Task: estimate the HSE06 result for the titanium-vacancy pair ($\mathrm{Ti_{Mg}}$–$\mathrm{V_{O}}$) in magnesium oxide (space group Fm$\bar{3}$m, no. 225) (charge +1, spin 1/2, about C2v symmetry, nucleus: Mg with 5 O at 2.06 to 2.14 Å, 3.0 Å from the atom with the most spin, mean of 2 alike) (remark: the isotropic part lacks core polarization).
Answer: smallest-magnitude principal value of the ²⁵Mg hyperfine tensor 1.23 MHz, ²⁵Mg HFC principal component A$_{ii}$ (middle in magnitude) 1.73 MHz and ²⁵Mg HFC principal component A$_{ii}$ (largest in magnitude) 1.98 MHz

Task: estimate the HSE06 result for Ag on Zn's site next to Mg on Zn's site in wurtzite ZnO (space group P63mc) (charge 0, spin 1/2, about C1 symmetry, nucleus: Mg with 4 O at 1.92 to 1.96 Å, part of the defect, 3.37 Å from the atom with the most spin) (remark: the isotropic part lacks core polarization).
Answer: smallest-magnitude principal value of the ²⁵Mg hyperfine tensor 0.41 MHz, ²⁵Mg HFC principal component A$_{ii}$ (middle in magnitude) 0.76 MHz and ²⁵Mg HFC principal component A$_{ii}$ (largest in magnitude) 0.79 MHz

Q: What does HSE06 give for magnesium on the germanium site in alpha-quartz germanium dioxide (space group P3$_1$21, no. 152) (charge -1, spin 1/2, about C2 symmetry, nucleus: Mg with 4 O at 1.87 to 1.97 Å, part of the defect, 1.96 Å from the atom with the most spin) (remark: the isotropic part lacks core polarization)?
A: The smallest-magnitude principal value of the ²⁵Mg hyperfine tensor is 4.10 MHz, the ²⁵Mg HFC principal component A$_{ii}$ (middle in magnitude) is 4.13 MHz and the ²⁵Mg HFC principal component A$_{ii}$ (largest in magnitude) is 4.49 MHz.

Q: What does HSE06 give for the magnesium-magnesium pair ($\mathrm{Mg_{Al}}$–$\mathrm{Mg_{Al}}$) in wurtzite aluminum nitride (charge 0, spin 1, about Cs symmetry, nucleus: Mg with 4 N at 1.99 to 2.19 Å, part of the defect, 2.19 Å from the atom with the most spin) (remark: the isotropic part lacks core polarization)?
A: The smallest-magnitude principal value of the ²⁵Mg hyperfine tensor is 1.88 MHz, the ²⁵Mg HFC principal component A$_{ii}$ (middle in magnitude) is 4.73 MHz and the ²⁵Mg HFC principal component A$_{ii}$ (largest in magnitude) is 4.77 MHz.

Task: estimate the HSE06 result for the magnesium-titanium pair ($\mathrm{Mg_{Si}}$–$\mathrm{Ti_{Si}}$) in beta-silicon nitride (charge -1, spin 1/2, about C1 symmetry, nucleus: Mg with 4 N at 1.93 to 2.02 Å, part of the defect, 2.02 Å from the atom with the most spin) (remark: the isotropic part lacks core polarization).
Answer: smallest-magnitude principal value of the ²⁵Mg hyperfine tensor 2.41 MHz, ²⁵Mg HFC principal component A$_{ii}$ (middle in magnitude) 2.86 MHz and ²⁵Mg HFC principal component A$_{ii}$ (largest in magnitude) 2.97 MHz

Task: estimate the HSE06 result for the arsenic-magnesium pair ($\mathrm{As_{N}}$–$\mathrm{Mg_{Ga}}$) in hexagonal gallium nitride (charge 0, spin 1/2, about C3v symmetry, nucleus: Mg with 4 N at 1.99 to 2.46 Å and 1 As at 2.52 Å, part of the defect, 2.52 Å from the atom with the most spin) (remark: the isotropic part lacks core polarization).
Answer: smallest-magnitude principal value of the ²⁵Mg hyperfine tensor 2.56 MHz, ²⁵Mg HFC principal component A$_{ii}$ (middle in magnitude) 7.48 MHz and ²⁵Mg HFC principal component A$_{ii}$ (largest in magnitude) 7.48 MHz

Q: What does HSE06 give for the magnesium-magnesium pair ($\mathrm{Mg_{Ga}}$–$\mathrm{Mg_{Ga}}$) in 3C-gallium phosphide (charge -1, spin 1/2, about C2v symmetry, nucleus: Mg with 4 P at 2.45 to 2.49 Å, part of the defect, 2.49 Å from the atom with the most spin, mean of 2 alike) (remark: probably depends on the cell's size; the isotropic part lacks core polarization)?
A: The smallest-magnitude principal value of the ²⁵Mg hyperfine tensor is 1.14 MHz, the ²⁵Mg HFC principal component A$_{ii}$ (middle in magnitude) is 4.37 MHz and the ²⁵Mg HFC principal component A$_{ii}$ (largest in magnitude) is 4.39 MHz.